1. F1 La1 O4 W1 (C2/m, #12): r²SCAN occupation n_2p per O atom 4.7, occupied O 2p band centre relative to the VBM -1.73 eV, occupation n_2p per F atom 5.5, occupied F 2p band centre relative to the VBM -1.76 eV
2. C₁₆H₁₀S₂ (P-1, #2): r2SCAN+rVV10 shifted to the HSE06 gap refractive index n at 21° from [010] (λ = 589 nm) 1.87, n(589 nm) at 9° from the a axis 2.09, refractive index n for 589 nm light polarised almost normal to the a–b plane 2.16
3. Sm2TmIn3Te6 (C2/m): r2SCAN+rVV10 cell volume per atom 33.6 Å³/atom
4. Ba2 Ca3 Rh2 (C2/m, #12): r²SCAN occupation n_5p per Ba atom 6.0, Ba 5p-band center vs. EF (occupied states) -13.81 eV, occupation n_4d per Rh atom 9.1, Rh 4d-band center vs. EF (occupied states) -1.61 eV
5. O2 P3 Sr6 (I4/mmm, #139): r2SCAN+rVV10 net magnetic moment μ 0.00 Bohr magnetons per atom
6. Au8 Ge2 Zn1 (C2/m, #12): r²SCAN CIELAB lightness L* 88, a* 0.00, b* 5, C* (CIELAB color) 5
7. Na3 Np2 S6 Y1 (C2/m, #12): HSE calculated band gap 1.54 eV
8. π-TmBO₃: HSE (remark: 4f levels left out) calculated smallest direct band-gap energy Eg,dir 7.58 eV
9. monoclinic perovskite BiScO₃: r²SCAN hole mass along the b-axis 2.8 m0, effective hole mass along a direction tilted 15° from the normal to the b–c plane 3.0 m0, hole effective mass at 15° from the c axis 4.1 m0
10. La4 P5 Sr1 (Immm, #71): r2SCAN+rVV10 worst-axis ρ0λ 42.1 ×10⁻¹⁶ Ω m²
11. C₁₆H₁₆Cl₂N₄ (P-1, #2): r2SCAN+rVV10 shifted to the HSE06 gap index of refraction at 589 nm approximately perpendicular to the bc-plane 1.66, refractive index n at 15° from [010] (λ = 589 nm) 1.81, principal refractive index at 589 nm (axis inclined 9° to c) 2.02
12. Ba1 S3 Sn1 (Pnma, #62): r2SCAN+rVV10 linear pressure coefficient of Eg -7.9 meV/GPa, calculated band-gap deformation potential dE_g/d ln V 0.44 eV, calculated rate of change of the minimum vertical gap with the natural logarithm of volume 0.07 eV, bulk modulus 55.6 GPa